Formula; System; Theory; Remark; Result
Cl2 on p(2×2)-O/Ir(111), 0.25 ML O in fcc hollows; adsorbed as the whole molecule, 0.98 per square nanometre; r²SCAN+rVV10; at best metastable, as a reacted form is lower in r2SCAN+rVV10; "surface deformation energy 0.06 eV; adsorbate contribution to the deformation energy 0.43 eV; interaction energy of the strained adsorbate and surface in the distortion/interaction analysis -1.59 eV; non-local dispersion part of the adsorption energy -0.30 eV; ΔZPE of adsorption 0.01 eV; harmonic wavenumber of the highest-frequency adsorbate mode 288 cm^-1"
ZnEt2 adsorbed on amorphous InGaZnO4 with 6.9 OH per nm²; adsorbed as the whole molecule, 0.43 per square nanometre; r²SCAN+rVV10; "one small patch, and a learned potential made the glass; the surface is metastable, as it has a lower form"; "surface deformation energy 0.11 eV; adsorbate contribution to the deformation energy 0.24 eV; interaction energy of the strained adsorbate and surface in the distortion/interaction analysis -1.64 eV; non-local dispersion part of the adsorption energy -0.51 eV"
SiH4 adsorbed on Mo(110), with half a layer of O in threefold hollows (2×1); coverage 0.89 per nm², intact; r²SCAN+rVV10; at best metastable, as a reacted form is lower in r2SCAN+rVV10; "surface deformation energy 0.09 eV; adsorbate contribution to the deformation energy 0.09 eV; interaction energy of the strained adsorbate and surface in the distortion/interaction analysis -0.61 eV; non-local dispersion part of the adsorption energy -0.23 eV; ΔZPE of adsorption 0.04 eV; harmonic wavenumber of the highest-frequency adsorbate mode 2287 cm^-1"
acetic acid adsorbed on aminated monoclinic HfO2(001), with 3.8 bridging NH2 and 3.8 bridging OH per nm²; adsorbed as the whole molecule, 0.95 per square nanometre; r²SCAN+rVV10; "the surface is metastable, as it has a lower form; at best metastable, as a reacted form is lower in r2SCAN+rVV10; a bond of the surface opens"; "surface deformation energy 2.54 eV; adsorbate contribution to the deformation energy 2.81 eV; interaction energy of the strained adsorbate and surface in the distortion/interaction analysis -6.54 eV; non-local dispersion part of the adsorption energy -0.35 eV"
Ru(C5H7O2)3 at the bare Cu(111) surface; adsorbed as the whole molecule, 0.67 per square nanometre; r²SCAN+rVV10; -; "surface deformation energy 0.16 eV; adsorbate contribution to the deformation energy 1.77 eV; interaction energy of the strained adsorbate and surface in the distortion/interaction analysis -3.15 eV; non-local dispersion part of the adsorption energy -1.21 eV"
AlCl3 adsorbed on α-cristobalite SiO2(101) with 4.9 Cl per nm²; adsorbed as the whole molecule, 0.61 per square nanometre; r²SCAN+rVV10; -; "surface deformation energy 0.12 eV; adsorbate contribution to the deformation energy 0.17 eV; interaction energy of the strained adsorbate and surface in the distortion/interaction analysis -0.90 eV; non-local dispersion part of the adsorption energy -0.29 eV; ΔZPE of adsorption 0.02 eV; harmonic wavenumber of the highest-frequency adsorbate mode 593 cm^-1"
SiMe3(OMe) adsorbed on fluorinated α-Al2O3(0001), with 15.3 bridging F per nm²; adsorbed as the whole molecule, 0.73 per square nanometre; r²SCAN+rVV10; -; "surface deformation energy 0.01 eV; adsorbate contribution to the deformation energy 0.01 eV; interaction energy of the strained adsorbate and surface in the distortion/interaction analysis -0.44 eV; non-local dispersion part of the adsorption energy -0.31 eV"
CF adsorbed on β-Si3N4(0001) with 6.0 NH2 and 6.0 NH per nm²; coverage 0.67 per nm², intact; r²SCAN+rVV10; at best metastable, as a reacted form is lower in r2SCAN+rVV10; "surface deformation energy 0.54 eV; adsorbate contribution to the deformation energy 0.27 eV; interaction energy of the strained adsorbate and surface in the distortion/interaction analysis -2.09 eV; non-local dispersion part of the adsorption energy -0.15 eV; ΔZPE of adsorption 0.07 eV; harmonic wavenumber of the highest-frequency adsorbate mode 1000 cm^-1"
Sn(NMe2)4 adsorbed on bare TiN(100); adsorbed as the whole molecule, 0.86 per square nanometre; r²SCAN+rVV10; at best metastable, as a reacted form is lower in r2SCAN+rVV10; "surface deformation energy 0.13 eV; adsorbate contribution to the deformation energy 0.32 eV; interaction energy of the strained adsorbate and surface in the distortion/interaction analysis -1.86 eV; non-local dispersion part of the adsorption energy -0.89 eV"
trifluoroacetylacetone (enol) adsorbed on a free monolayer of MoS2; coverage 0.72 per nm², intact; r²SCAN+rVV10; -; "surface deformation energy 0.00 eV; adsorbate contribution to the deformation energy 0.01 eV; interaction energy of the strained adsorbate and surface in the distortion/interaction analysis -0.55 eV; non-local dispersion part of the adsorption energy -0.41 eV"
CH4 adsorbed on bare Pt(111); coverage 0.94 per nm², intact; r²SCAN+rVV10; -; "surface deformation energy 0.00 eV; adsorbate contribution to the deformation energy 0.00 eV; interaction energy of the strained adsorbate and surface in the distortion/interaction analysis -0.21 eV; non-local dispersion part of the adsorption energy -0.14 eV; ΔZPE of adsorption 0.01 eV; harmonic wavenumber of the highest-frequency adsorbate mode 3129 cm^-1"
C2H4 adsorbed on bare Ta(110); coverage 0.81 per nm², intact; r²SCAN+rVV10; at best metastable, as a reacted form is lower in r2SCAN+rVV10; "surface deformation energy 0.09 eV; adsorbate contribution to the deformation energy 3.10 eV; interaction energy of the strained adsorbate and surface in the distortion/interaction analysis -5.69 eV; non-local dispersion part of the adsorption energy -0.31 eV; ΔZPE of adsorption -0.06 eV; harmonic wavenumber of the highest-frequency adsorbate mode 3018 cm^-1"
AlMe3 adsorbed on bare rutile GeO2(110); coverage 0.93 per nm², intact; r²SCAN+rVV10; "the gap nearly closes, so it's sensitive to the cell and method; at best metastable, as a reacted form is lower in r2SCAN+rVV10"; "surface deformation energy 0.25 eV; adsorbate contribution to the deformation energy 0.47 eV; interaction energy of the strained adsorbate and surface in the distortion/interaction analysis -2.02 eV; non-local dispersion part of the adsorption energy -0.44 eV"
SiMe4 adsorbed on bare Cu2O(111); adsorbed as the whole molecule, 0.81 per square nanometre; r²SCAN+rVV10; -; "surface deformation energy 0.24 eV; adsorbate contribution to the deformation energy 0.11 eV; interaction energy of the strained adsorbate and surface in the distortion/interaction analysis -1.16 eV; non-local dispersion part of the adsorption energy -0.37 eV"
HfCp(NMe2)3 adsorbed on a free sheet of graphene; adsorbed as the whole molecule, 0.77 per square nanometre; r²SCAN+rVV10; -; "surface deformation energy 0.00 eV; adsorbate contribution to the deformation energy 0.12 eV; interaction energy of the strained adsorbate and surface in the distortion/interaction analysis -0.79 eV; non-local dispersion part of the adsorption energy -0.58 eV"
N2H4 adsorbed on Si(111), with one H on each top Si atom; coverage 0.87 per nm², intact; r²SCAN+rVV10; -; "surface deformation energy 0.04 eV; adsorbate contribution to the deformation energy 0.00 eV; interaction energy of the strained adsorbate and surface in the distortion/interaction analysis -0.28 eV; non-local dispersion part of the adsorption energy -0.14 eV; ΔZPE of adsorption 0.03 eV; harmonic wavenumber of the highest-frequency adsorbate mode 3538 cm^-1"
Sn(NMe2)4 adsorbed on Si0.5Ge0.5(100)-(2×1), with one H on each dimer atom; adsorbed as the whole molecule, 0.82 per square nanometre; r²SCAN+rVV10; "one random arrangement of the alloy; at best metastable, as a reacted form is lower in r2SCAN+rVV10"; "surface deformation energy 0.01 eV; adsorbate contribution to the deformation energy 0.03 eV; interaction energy of the strained adsorbate and surface in the distortion/interaction analysis -0.70 eV; non-local dispersion part of the adsorption energy -0.56 eV"
AlCl3 on the fully C–H terminated 4H-SiC(000-1) surface; adsorbed as the whole molecule, 1.02 per square nanometre; r²SCAN+rVV10; -; "surface deformation energy 0.02 eV; adsorbate contribution to the deformation energy 0.08 eV; interaction energy of the strained adsorbate and surface in the distortion/interaction analysis -0.57 eV; non-local dispersion part of the adsorption energy -0.31 eV; ΔZPE of adsorption 0.01 eV; harmonic wavenumber of the highest-frequency adsorbate mode 599 cm^-1"
SiMe3(NMe2) adsorbed on bare Ge(100), with buckled dimers (p(2×2)); adsorbed as the whole molecule, 0.78 per square nanometre; r²SCAN+rVV10; -; "surface deformation energy 0.28 eV; adsorbate contribution to the deformation energy 0.25 eV; interaction energy of the strained adsorbate and surface in the distortion/interaction analysis -1.98 eV; non-local dispersion part of the adsorption energy -0.50 eV"
ClF3 adsorbed on bare β-Ga2O3(010); coverage 0.73 per nm², intact; r²SCAN+rVV10; "the surface is metastable, as it has a lower form; at best metastable, as a reacted form is lower in r2SCAN+rVV10"; "surface deformation energy 0.41 eV; adsorbate contribution to the deformation energy 0.22 eV; interaction energy of the strained adsorbate and surface in the distortion/interaction analysis -1.97 eV; non-local dispersion part of the adsorption energy -0.31 eV; ΔZPE of adsorption 0.03 eV; harmonic wavenumber of the highest-frequency adsorbate mode 641 cm^-1"
1,3-dimethylimidazol-2-ylidene adsorbed on bare W(110); adsorbed as the whole molecule, 0.88 per square nanometre; r²SCAN+rVV10; -; "surface deformation energy 0.28 eV; adsorbate contribution to the deformation energy 3.74 eV; interaction energy of the strained adsorbate and surface in the distortion/interaction analysis -8.14 eV; non-local dispersion part of the adsorption energy -0.77 eV"
atomic O adsorbed on bare anatase TiO2(101); adsorbate density 0.86 nm^-2; r²SCAN+rVV10; -; "surface deformation energy 1.50 eV; interaction energy of the strained adsorbate and surface in the distortion/interaction analysis -3.65 eV; non-local dispersion part of the adsorption energy -0.12 eV; ΔZPE of adsorption 0.09 eV; harmonic wavenumber of the highest-frequency adsorbate mode 977 cm^-1"
NH3 adsorption complex on clean Co(0001); adsorbed as the whole molecule, 1.19 per square nanometre; r²SCAN+rVV10; -; "surface deformation energy 0.12 eV; adsorbate contribution to the deformation energy 0.01 eV; interaction energy of the strained adsorbate and surface in the distortion/interaction analysis -1.11 eV; non-local dispersion part of the adsorption energy -0.17 eV; ΔZPE of adsorption 0.10 eV; harmonic wavenumber of the highest-frequency adsorbate mode 3543 cm^-1"
atomic F adsorbed on GaN(0001), with three Cl for every four top Ga atoms; coverage 0.95 per nm²; r²SCAN+rVV10; "the slab has an unscreened polarization field; at best metastable, as a reacted form is lower in r2SCAN+rVV10"; "surface deformation energy 1.50 eV; interaction energy of the strained adsorbate and surface in the distortion/interaction analysis -4.03 eV; non-local dispersion part of the adsorption energy -0.08 eV; ΔZPE of adsorption 0.06 eV; harmonic wavenumber of the highest-frequency adsorbate mode 608 cm^-1"
atomic oxygen on the bare IrO2(110) surface; adsorbate density 0.83 nm^-2; r²SCAN+rVV10; the thin slab distorts; "surface deformation energy 0.42 eV; interaction energy of the strained adsorbate and surface in the distortion/interaction analysis -4.58 eV; non-local dispersion part of the adsorption energy -0.10 eV; ΔZPE of adsorption 0.08 eV; harmonic wavenumber of the highest-frequency adsorbate mode 794 cm^-1"
O2 over Ru(0001) partly covered by a (2×2) O adlayer of one-quarter monolayer in hcp threefold hollows; adsorbed as the whole molecule, 0.99 per square nanometre; r²SCAN+rVV10; at best metastable, as a reacted form is lower in r2SCAN+rVV10; "surface deformation energy 0.13 eV; adsorbate contribution to the deformation energy 1.31 eV; interaction energy of the strained adsorbate and surface in the distortion/interaction analysis -3.50 eV; non-local dispersion part of the adsorption energy -0.23 eV; ΔZPE of adsorption 0.05 eV; harmonic wavenumber of the highest-frequency adsorbate mode 695 cm^-1"